Simulation summary

clean GaAs(001) with the β2(2×4) reconstruction, neutral Si atom on As's site, cell cross-section 2.55 nm² parallel to the surface
functional: HSE06-D3(BJ)//r2SCAN+rVV10
remark: r2SCAN+rVV10 missed its lab check; a carrier lies partly on the slab's underside; its electronic state is in doubt; may include the trapping of the dopant's carrier
surface segregation energy from layer 7 to the outermost layer, negative if favored: -0.51 eV
segregation energy from the seventh atomic layer to the third atomic layer (a fourfold site) (negative if favourable): -0.46 eV
segregation energy from the seventh atomic layer to the third atomic layer (a threefold site next to one anion) (negative if favourable): -0.64 eV
seventh-to-fifth-layer segregation energy, negative if favorable: -0.01 eV